DFT results

| compound | system | functional | surface formation energy [J m-2] |
|---|---|---|---|
| alpha-dilithium oxide(311) | film thickness 13.8 Å | r²SCAN+D3(BJ)-ATM | 1.9 |